Sc8Au6InSn (No. 12) by mBEEF => electronic density of states near the Fermi level (within about 0.4 eV) 0.653 states/eV per atom
AlB2-type HfB2, point defect Br(B), 1 in every 16 substituted by WC (remark: doubtful: the cell, or its vacuum, may be too small for this result) => electronic density of states near the Fermi level (within about 0.4 eV) 0.199 states/eV per atom
C15 Laves phase TaV2, point defect Na(Ta), 1 in every 8 substituted by PBEsol (remark: doubtful) => electronic density of states near the Fermi level (within about 0.4 eV) 1.182 states/eV per atom
PdSe (P42/m), C substituting for Se, 1 in 16 by PBEsol => electronic density of states near the Fermi level (within about 0.4 eV) 0.366 states/eV per atom
WMo2C3 (No. 189) by PBEsol => electronic density of states near the Fermi level (within about 0.4 eV) 0.210 states/eV per atom
Ti2MnFePt2Ga2 (No. 115) by MS1 => electronic density of states near the Fermi level (within about 0.4 eV) 0.685 states/eV per atom, spin polarization P close to the Fermi level -20.91 %, largest atomic spin magnetic moment 3.438 Bohr magnetons
ZrPd6Au2 (C2/m) by PBEsol => electronic density of states near the Fermi level (within about 0.4 eV) 0.570 states/eV per atom
La4SbSe3 (I4/mmm), Bi substituting for Sb, 1 in 5 by HSE06 => electronic density of states near the Fermi level (within about 0.4 eV) 0.441 states/eV per atom
Pt2Si (I4/mmm) by mBEEF (remark: doubtful) => electronic density of states near the Fermi level (within about 0.4 eV) 0.257 states/eV per atom
Hf3Ta2NbC6 (P-1), neutral Nb-on-Hf antisite (site 1 of 2), 24-atom cell by r²SCAN => electronic density of states near the Fermi level (within about 0.4 eV) 0.274 states/eV per atom
CaAu4Al8Si (No. 99), point defect Pt(Au) (site 4 of 4), 1 in every 8 substituted by r2SCAN-L => electronic density of states near the Fermi level (within about 0.4 eV) 0.294 states/eV per atom
Ba8Pd3Cu (R-3m), Pt substituting for Pd, 1 in 6 by r2SCAN+D3(BJ)-ATM => electronic density of states near the Fermi level (within about 0.4 eV) 0.762 states/eV per atom
Ni6CuAl5 (No. 71), point defect Fe(Ni) (next to 6 Al, 2 Cu and 6 Ni), 8.33% Fe substitution by HSE06 (remark: doubtful: the cell isn't fully relaxed) => electronic density of states near the Fermi level (within about 0.4 eV) 0.272 states/eV per atom, spin polarization P close to the Fermi level -12.46 %, total magnetization of the cell 5.469 Bohr magnetons, largest atomic spin magnetic moment 2.603 Bohr magnetons
PtPd3Au2 (No. 123), neutral point defect Pt(Au), 24 atoms per supercell by PBEsol => electronic density of states near the Fermi level (within about 0.4 eV) 1.187 states/eV per atom
Ni5Cu3In4 (P2/m), neutral Cu vacancy (next to 4 In and 8 Ni), 24-atom cell by r²SCAN => electronic density of states near the Fermi level (within about 0.4 eV) 0.516 states/eV per atom
LaFe4Al8 (No. 139), neutral point defect V(Al) (10-fold site), 26 atoms per supercell by PBEsol => electronic density of states near the Fermi level (within about 0.4 eV) 0.702 states/eV per atom, spin polarization P close to the Fermi level -28.68 %, largest atomic spin magnetic moment 1.670 Bohr magnetons
La2Ni3RhGe4 (C222), Bi substituting for Ge (site 1 of 3), 1 in 12 by PBEsol => electronic density of states near the Fermi level (within about 0.4 eV) 0.647 states/eV per atom
HfIrRhSn (No. 119), point defect Ta(Hf), 1 in every 8 substituted by r²SCAN => electronic density of states near the Fermi level (within about 0.4 eV) 0.475 states/eV per atom
TiPt2Al (No. 123), -1% biaxial strain in the (001) plane by optB88-vdW => electronic density of states near the Fermi level (within about 0.4 eV) 0.655 states/eV per atom
Zr6MnSn2 (No. 189), neutral point defect Zr(Sn), 27 atoms per supercell by r²SCAN => electronic density of states near the Fermi level (within about 0.4 eV) 1.019 states/eV per atom
MgSc2Au4Al (No. 166), neutral point defect V(Mg), 32 atoms per supercell by HSE06 => electronic density of states near the Fermi level (within about 0.4 eV) 0.367 states/eV per atom
LaCu2Al3 (P6/mmm), Pd substituting for Cu, 1 in 18 by HSE06 => electronic density of states near the Fermi level (within about 0.4 eV) 0.244 states/eV per atom
D019 TiAl3, neutral point defect Al(Ti), 48 atoms per supercell by MGGAC => electronic density of states near the Fermi level (within about 0.4 eV) 0.452 states/eV per atom
MoPt2Si3 (Pmc21), neutral Mo interstitial, 24-atom cell by WC => electronic density of states near the Fermi level (within about 0.4 eV) 0.311 states/eV per atom